| crystal | space group | case | functional | result |
|---|---|---|---|---|
| Ni3AgSb2Bi | Cm, #8 | -1.5% uniaxial strain along [001] | DFT (r2SCAN) | volume 18.1 Å³ per atom |
| Au2Pb3 | P63/mmc, #194 | - | DFT (PBEsol) | lowest optical phonon at the zone centre (negative if imaginary) 23.27 cm⁻¹ |